crystal, functional, conduction-band offset (In0.0625Al0.1875Ga0.75N minus Al0.125Ga0.875N) [eV], calculated E_g(Al0.125Ga0.875N) [eV], calculated E_g(In0.0625Al0.1875Ga0.75N) [eV]
"AlxGa1−xN (x = 0.125)/In0.0625Al0.1875Ga0.75N heterostructure, strained to GaN (0001)", HSE06+SOC, -0.101, 3.47, 3.31